Simulation summary

DFT (PBE) run on alpha-silicon nitride finished: lowest optical phonon at the zone centre (negative if imaginary) = 194.2 cm⁻¹
GFN1-xTB (tight binding) run on ordered Si0.5Ge0.5 (P3m1, no. 156) finished: lowest optical phonon at the zone centre (negative if imaginary) = 57.04 cm⁻¹
PET-OMat-S (machine-learned potential) run on Fe2BiAsO6 (R3) finished: lowest optical phonon at the zone centre (negative if imaginary) = 66.73 cm⁻¹
PET-OMAD-S+D3(BJ) (machine-learned potential) run on HfZrSnS6 (P3m1) finished: lowest optical phonon at the zone centre (negative if imaginary) = 29.29 cm⁻¹